Calculated properties

According to PBEsol+DMFT, the point defect Co$_{Fe}$ in RuFeSi (Cmcm, no. 63) (12.5% Co) has a long-time d-shell moment in the paramagnet (maximum over sites) of 1.284 μ_B and a max. d-shell μ$_{inst}$ of 2.056 μ_B.
According to PBEsol+DMFT, TaMoSe4 (Pm) has a long-time d-shell moment in the paramagnet (maximum over sites) of 0.182 μ_B, a max. d-shell μ$_{inst}$ of 1.778 μ_B and a ratio of the quasiparticle effective mass to the band mass of 1.085.